Computed values

- Pd-Co compound PdCo3 (R-3m), under biaxial strain of -0.75% in the (0001) plane: DFT (PBE) (0001) out-of-plane strain 0.519 %
- gallium aluminum phosphide (Ga2AlP3) (P3m1): rev-vdW-DF2 theoretical smallest direct gap 1.652 eV
- Pt-Ag-Cu-Al compound PtAgCuAl (Pmmm), under biaxial strain of -1% in the (001) plane: DFT (PBEsol) mean atomic volume 14 A^3/atom
- CrHfNO (R3m), in the HfTiNO lattice: DFT-LDA D(E) averaged from about 0.2 eV below to about 0.2 eV above EF 0.449 states/eV per atom, average Fermi velocity 2.458 10⁵ m/s, spin polarization P close to the Fermi level -75.87 %, highest spin moment of any atom 1.060 μB